DFT results

Formula  Symmetry  Method  Volume [A^3/atom]
Lu₂Te₃ (lutetium telluride)  R-3c  r²SCAN+rVV10  33